First-principles data

Q: What does HSE06 with spin–orbit coupling give for the In0.4375Ga0.5625As0.125P0.875/Al0.75Ga0.25As0.8125P0.1875 interface, strained to GaAs (001)?
A: The electron barrier from the first layer into the second is 0.034 eV, the hole barrier from the first layer into the second is 0.095 eV, the computed first layer's gap is 1.812 eV and the computed second layer's gap is 1.941 eV.

Task: estimate the r²SCAN with hybrid band edges result for an a-Hf0.7Ge0.3O1.45N0.36/4H-SiC gate stack (remark: a learned potential made the glass; this method failed a lab check: barrier for electrons).
Answer: electron barrier 0.414 eV